First-principles data

compound & case & functional & r(Ge–Cl) (newly formed bond, product) [Å] \\
\hline
(111)-oriented germanium in which every top surface atom carries one H atom & etch step (*Ge)GeCl3 → *GeCl + GeCl2(g) (GeCl2 leaving), A$_{cell}$ = 1.25 nm² & r2SCAN+rVV10 & 2.20 \\